First-principles data

- Ti6Al2O in Fm-3m: DFT (r2SCAN) bulk modulus B_0 143 GPa
- IrFeSc4RbTe2 in P4/mmm: DFT (r2SCAN) bulk modulus B_0 37 GPa
- FeRuGe3 in P-4c2: DFT (r2SCAN) bulk modulus B_0 154 GPa
- anti-NiAs-type rhodium monoboride: r²SCAN+rVV10 bulk modulus B_0 301 GPa
- RhFeSi2 in P21: DFT (r2SCAN) bulk modulus B_0 189 GPa
- Tc3W2 in P42/mnm: DFT (r2SCAN) bulk modulus B_0 319 GPa
- titania (TiO2) in C2/m: DFT (r2SCAN) bulk modulus B_0 80 GPa; vs lab value: TiO2 (rutile, P42/mnm): bulk modulus = 216 GPa
- CaCs7Te5F23 in P-1: r²SCAN+rVV10 bulk modulus B_0 14 GPa
- AlGeTe in P-3m1: r²SCAN+D4 bulk modulus B_0 30 GPa
- InAuPd2 in P4/mmm: DFT (r2SCAN) bulk modulus B_0 154 GPa
- Mo2Ta7RbN10 in P-6m2: r²SCAN+rVV10 bulk modulus B_0 301 GPa
- Sn5Ga3Cu3Ir8Ta8 in R3m: DFT (r2SCAN) bulk modulus B_0 202 GPa
- Y2ThNi2 in Immm: DFT (r2SCAN) bulk modulus B_0 69 GPa
- Zr4O in P63/mmc: DFT (r2SCAN) bulk modulus B_0 127 GPa
- D03 Ta3W in Fm-3m: DFT (r2SCAN) bulk modulus B_0 230 GPa
- Bi7Pt2Ba3 in P2/m: r²SCAN+rVV10 bulk modulus B_0 50 GPa